Simulation summary

Task: estimate the DFT (r2SCAN) result for rhombohedral Ga$_{7}$N$_{2}$P$_{2}$As$_{3}$ (No. 160).
Answer: ΔE$_{f}$ -0.27 eV per atom

Task: estimate the DFT (LDA) result for monoclinic BeCdHgTe$_{3}$ (No. 8) (remark: doubtful: it includes the strain energy of another functional's geometry).
Answer: ΔE$_{f}$ -0.23 eV per atom